DFT results

## reaction H2O* + O* → 2 OH* on Ni-terminated δ-Ni2Si(100) (axes b < a < c) precovered with 15.3 Si per nm², 1.05 nm² cell
harmonic transition-state theory on r2SCAN+rVV10//rev-vdW-DF2 results
remark: the same calculation in rev-vdW-DF2 missed its lab check on clean surfaces' barriers; a lower minimum lies just before the saddle
log10(kf/s⁻¹) at 200 °C, per site at unit coverages: 13.0
log10(kf/s⁻¹) at 300 °C, per site at unit coverages: 13.1
log10(kf/s⁻¹) at 400 °C, per site at unit coverages: 13.1

## the reaction N2H4* → 2 NH2* on Ir(211) precovered with 12.8 F per nm², 1.09 nm² cell
harmonic transition-state theory on optB88-vdW//rev-vdW-DF2 results
remark: the same calculation in rev-vdW-DF2 missed its lab check on clean surfaces' barriers; the layer rearranges into a higher form than its reference, and a lower one may exist
log₁₀ of the forward rate constant kf (s⁻¹) at 200 °C: -0.4
log₁₀ of the forward rate constant kf (s⁻¹) at 300 °C: 2.1
log₁₀ of the forward rate constant kf (s⁻¹) at 400 °C: 3.9
300 °C reverse rate constant per site at unit coverages, log10(k/s⁻¹): 1.5

## hfac ligand decomposition on Rh(100) (hfac* → CF3C(O)CC(CF3)O* + H*), hfac: hexafluoroacetylacetonate
harmonic transition-state theory on RPBE//rev-vdW-DF2 results
log₁₀ of the forward rate constant kf (s⁻¹) at 200 °C: 7.6
log₁₀ of the forward rate constant kf (s⁻¹) at 300 °C: 8.6
log₁₀ of the forward rate constant kf (s⁻¹) at 400 °C: 9.3
300 °C reverse rate constant per site at unit coverages, log10(k/s⁻¹): 5.8

## reaction Ru(dmpd)2* → Ru(dmpd)* + dmpd* on Ru(0001) precovered with 7.5 O per nm², 1.59 nm² cell, dmpd: 2,4-dimethylpentadienyl
harmonic transition-state theory on r2SCAN+rVV10//rev-vdW-DF2 results
remark: the same calculation in rev-vdW-DF2 missed its lab check on clean surfaces' barriers; the barrier may be far too high, as the path may not begin at the reactant's lowest pose; DFT didn't follow the whole path; the saddle is mainly another motion than the bond's breaking; may be too fast, as any rise to the separated fragments isn't counted
log₁₀ of the forward rate constant kf (s⁻¹) at 200 °C: 7.6
log₁₀ of the forward rate constant kf (s⁻¹) at 300 °C: 8.6
log₁₀ of the forward rate constant kf (s⁻¹) at 400 °C: 9.3

## H abstraction, Mo((CH3)3CN)2(N(CH3)2)2(ads) → Mo((CH3)3CN)2(CH3NCH2)(N(CH3)2)(ads) + H(ads), on Mo(110) with 24.0 B atoms/nm² preadsorbed, 1.75 nm² cell
harmonic transition-state theory on rev-vdW-DF2 results
remark: this method missed its lab check on clean surfaces' barriers; the search may have missed a lower arrangement of the layer
log₁₀ of the forward rate constant kf (s⁻¹) at 200 °C: 6.4
log₁₀ of the forward rate constant kf (s⁻¹) at 300 °C: 7.7
log₁₀ of the forward rate constant kf (s⁻¹) at 400 °C: 8.7

## CHCHCCH* dissociation into C2H2* and CHC* on the Hf/N-terminated HfN(100) surface
harmonic transition-state theory on RPBE//rev-vdW-DF2 results
log₁₀ of the forward rate constant kf (s⁻¹) at 200 °C: -1.3
log₁₀ of the forward rate constant kf (s⁻¹) at 300 °C: 1.3
log₁₀ of the forward rate constant kf (s⁻¹) at 400 °C: 3.1
300 °C reverse rate constant per site at unit coverages, log10(k/s⁻¹): 4.5

## reaction Al(C2H5)(Cp)* → Al(C2H5)* + (Cp)* on Al/Ru-terminated RuAl(110)
harmonic transition-state theory on rev-vdW-DF2 results
remark: this method missed its lab check on barriers; an adsorbate's ring lies on the surface, and has nearly left its metal
log₁₀ of the forward rate constant kf (s⁻¹) at 200 °C: 11.8
log₁₀ of the forward rate constant kf (s⁻¹) at 300 °C: 12.0
log₁₀ of the forward rate constant kf (s⁻¹) at 400 °C: 12.2

## decomposition of MoCl4* to MoCl3* + Cl* over silicon-terminated tetragonal MoSi2(112) with preadsorbed hydrogen (7.3 atoms/nm²), 1.24 nm² cell
harmonic transition-state theory on rev-vdW-DF2 results
remark: this method missed its lab check on clean surfaces' barriers; the layer rearranges into a higher form than its reference, and a lower one may exist; may be too fast, as any rise to the separated fragments isn't counted
log₁₀ of the forward rate constant kf (s⁻¹) at 200 °C: 10.9
log₁₀ of the forward rate constant kf (s⁻¹) at 300 °C: 11.3
log₁₀ of the forward rate constant kf (s⁻¹) at 400 °C: 11.5
log10(sr) at 300 °C, with sr the reactive sticking coefficient without blocking by the layer: 0.0

## the reaction Al(C2H5)(dmap)* → Al(C2H5)* + dmap* on Al/Cu-terminated η2-CuAl(001) (axes b < c < a), dmap: 1-dimethylamino-2-propoxide
harmonic transition-state theory on rev-vdW-DF2 results
remark: this method missed its lab check on barriers; DFT didn't follow the whole path
log₁₀ of the forward rate constant kf (s⁻¹) at 200 °C: 3.0
log₁₀ of the forward rate constant kf (s⁻¹) at 300 °C: 4.8
log₁₀ of the forward rate constant kf (s⁻¹) at 400 °C: 6.0
300 °C reverse rate constant per site at unit coverages, log10(k/s⁻¹): 7.0

## decomposition of SiF3CH3* into SiF2CH3* and F* over Si/Ti-terminated TiSi2(131) in the C54 phase (lattice constants ordered a < b < c)
harmonic transition-state theory on rev-vdW-DF2 results
remark: this method missed its lab check on barriers; DFT didn't follow the whole path
log₁₀ of the forward rate constant kf (s⁻¹) at 200 °C: 9.2
log₁₀ of the forward rate constant kf (s⁻¹) at 300 °C: 9.7
log₁₀ of the forward rate constant kf (s⁻¹) at 400 °C: 10.1
300 °C reverse rate constant per site at unit coverages, log10(k/s⁻¹): 0.8
common logarithm of the reaction probability per molecule striking the surface from the gas at 300 °C: -0.2

## splitting of Al(CH3)3Cl* into Al(CH3)2Cl* and CH3* on the Ni2Al3(10-11) surface with aluminum as the outermost layer
harmonic transition-state theory on rev-vdW-DF2 results
remark: this method missed its lab check on barriers; no saddle, as the path falls straight to the products
log₁₀ of the forward rate constant kf (s⁻¹) at 200 °C: 9.8
log₁₀ of the forward rate constant kf (s⁻¹) at 300 °C: 10.0
log₁₀ of the forward rate constant kf (s⁻¹) at 400 °C: 10.1
300 °C reverse rate constant per site at unit coverages, log10(k/s⁻¹): 2.9

## cleavage of hydrogen from surface-bound AlH2F, with AlHF and H both staying adsorbed, on NiAl(100) terminated by aluminum
harmonic transition-state theory on RPBE//rev-vdW-DF2 results
log₁₀ of the forward rate constant kf (s⁻¹) at 200 °C: 9.7
log₁₀ of the forward rate constant kf (s⁻¹) at 300 °C: 10.3
log₁₀ of the forward rate constant kf (s⁻¹) at 400 °C: 10.8
300 °C reverse rate constant per site at unit coverages, log10(k/s⁻¹): 8.2
common logarithm of the reaction probability per molecule striking the surface from the gas at 300 °C: 0.0

## Al(C2H5)3(ads) → Al(C2H5)2(ads) + C2H5(ads) on Al3Ti(110) (Al termination, Ti precoverage 17.9 nm⁻²), 1.4 nm² cell
harmonic transition-state theory on optB88-vdW//rev-vdW-DF2 results
remark: the same calculation in rev-vdW-DF2 missed its lab check on clean surfaces' barriers; the program warned about an electronic state; an adsorbed state may be short-lived; it may split as it lands; no saddle, and the path may rise further; may be too fast, as any rise to the separated fragments isn't counted
log₁₀ of the forward rate constant kf (s⁻¹) at 200 °C: 12.4
log₁₀ of the forward rate constant kf (s⁻¹) at 300 °C: 12.5
log₁₀ of the forward rate constant kf (s⁻¹) at 400 °C: 12.5

## reaction CoCp(CO)2* → CoCp(CO)* + CO* on Si-terminated CoSi2(111) precovered with 2.0 (Cp) per nm², 1.49 nm² cell
harmonic transition-state theory on r2SCAN+rVV10//rev-vdW-DF2 results
remark: the same calculation in rev-vdW-DF2 missed its lab check on clean surfaces' barriers; the layer rearranges into a higher form than its reference, and a lower one may exist; the search may have missed a lower arrangement of the layer; may be too fast, as any rise to the separated fragments isn't counted
log₁₀ of the forward rate constant kf (s⁻¹) at 200 °C: 5.1
log₁₀ of the forward rate constant kf (s⁻¹) at 300 °C: 6.5
log₁₀ of the forward rate constant kf (s⁻¹) at 400 °C: 7.5
log10(sr) at 300 °C, with sr the reactive sticking coefficient without blocking by the layer: -0.9

## F transfer from adsorbed SiF3CH3 to the Ni/Si-terminated NiSi(010) surface (unit cell with b < a < c) to give SiF2CH3* and F*
harmonic transition-state theory on optB88-vdW//rev-vdW-DF2 results
remark: the same calculation in rev-vdW-DF2 missed its lab check on barriers
log₁₀ of the forward rate constant kf (s⁻¹) at 200 °C: 3.2
log₁₀ of the forward rate constant kf (s⁻¹) at 300 °C: 4.7
log₁₀ of the forward rate constant kf (s⁻¹) at 400 °C: 5.8
300 °C reverse rate constant per site at unit coverages, log10(k/s⁻¹): 0.4
common logarithm of the reaction probability per molecule striking the surface from the gas at 300 °C: -7.9

## step Al(C2H5)3Br* + ZrBr3* → Al(C2H5)2Br* + Zr(C2H5)Br3* on ZrAl3(110) (D0_23 structure, Al-terminated)
harmonic transition-state theory on RPBE//rev-vdW-DF2 results
log10(kf/s⁻¹) at 200 °C, per site at unit coverages: 4.4
log10(kf/s⁻¹) at 300 °C, per site at unit coverages: 5.8
log10(kf/s⁻¹) at 400 °C, per site at unit coverages: 6.7
300 °C reverse rate constant per site at unit coverages, log10(k/s⁻¹): 2.9

## the reaction SiH3N(CH3)2* → N(CH3)2* + SiH3* on Si-terminated PtSi(011) (axes b < a < c) precovered with 6.3 Cl per nm², 1.58 nm² cell
harmonic transition-state theory on optB88-vdW//rev-vdW-DF2 results
remark: the same calculation in rev-vdW-DF2 missed its lab check on clean surfaces' barriers; the surface itself rearranges; may be too fast, as any rise to the separated fragments isn't counted
log₁₀ of the forward rate constant kf (s⁻¹) at 200 °C: -2.3
log₁₀ of the forward rate constant kf (s⁻¹) at 300 °C: -0.2
log₁₀ of the forward rate constant kf (s⁻¹) at 400 °C: 1.4
log10(sr) at 300 °C, with sr the reactive sticking coefficient without blocking by the layer: -12.7

## the reaction Ta(NH3)Cp(CO)2* → Ta(NH2)Cp(CO)2* + H* on N-terminated ε-TaN(10-11)
harmonic transition-state theory on rev-vdW-DF2 results
remark: this method missed its lab check on barriers; a bond is so stretched that an adsorbate may be little more than its pieces; a pose with a barely broken bond is lower
log₁₀ of the forward rate constant kf (s⁻¹) at 200 °C: 6.6
log₁₀ of the forward rate constant kf (s⁻¹) at 300 °C: 7.6
log₁₀ of the forward rate constant kf (s⁻¹) at 400 °C: 8.3

## elementary step SiCl4* → SiCl3* + Cl* on TaSi2(10-12) (Si termination) with CH3O pre-adsorbed at 6.5 per nm², 1.53 nm² cell
harmonic transition-state theory on optB88-vdW//rev-vdW-DF2 results
remark: the same calculation in rev-vdW-DF2 missed its lab check on clean surfaces' barriers; the barrier may be too high, as the path starts above the reactants' lowest state; the surface itself rearranges; the layer rearranges into a higher form than its reference, and a lower one may exist; the barrier may be too low, as DFT didn't follow the whole path; may be too fast, as any rise to the separated fragments isn't counted
log₁₀ of the forward rate constant kf (s⁻¹) at 200 °C: 0.3
log₁₀ of the forward rate constant kf (s⁻¹) at 300 °C: 2.6
log₁₀ of the forward rate constant kf (s⁻¹) at 400 °C: 4.2
log10(sr) at 300 °C, with sr the reactive sticking coefficient without blocking by the layer: -9.7

## the reaction Si3H8* → SiH3SiHSiH3* + H* on Si-terminated NiSi2(111) precovered with 7.8 CO per nm², 1.15 nm² cell
harmonic transition-state theory on RPBE//rev-vdW-DF2 results
remark: the surface itself rearranges; the layer rearranges into a lower form than its reference; an adsorbed state may be short-lived; the layer has a lower arrangement that the search missed; counts from the reactant's rearranged layer; the top may be too high, as its layer is in a higher form than the reactant's; the layer is metastable; the reactant is unbound in this method, so this means little
log₁₀ of the forward rate constant kf (s⁻¹) at 200 °C: -1.2
log₁₀ of the forward rate constant kf (s⁻¹) at 300 °C: 1.0
log₁₀ of the forward rate constant kf (s⁻¹) at 400 °C: 2.6

## surface step CoH(PF3)4(ads) → CoH(PF3)3(ads) + PF3(ads) on Co/Si-terminated CoSi(100) with a preadsorbed I coverage of 3.8 nm⁻², 1.56 nm² cell
harmonic transition-state theory on rev-vdW-DF2 results
remark: this method missed its lab check on clean surfaces' barriers; the search may have missed a lower arrangement of the layer; may be too fast, as any rise to the separated fragments isn't counted
log₁₀ of the forward rate constant kf (s⁻¹) at 200 °C: -1.4
log₁₀ of the forward rate constant kf (s⁻¹) at 300 °C: 1.0
log₁₀ of the forward rate constant kf (s⁻¹) at 400 °C: 2.7
log10(sr) at 300 °C, with sr the reactive sticking coefficient without blocking by the layer: -11.1